Simulation summary

At the LMBJ level, GaSc3In2N6 (Pm, no. 6) shows a theoretical band gap of 2.33 eV.
According to HSE06 hybrid DFT, Pt2Cu3 (R-3m) has a theoretical band gap of 0.00 eV.